First-principles data

VHf2NbC4 [C2/m, #12], (010)-oriented surface, 6.3 Å thick film by MACE-MPA-0 (machine-learned potential) => specific surface energy 2.69 J/m^2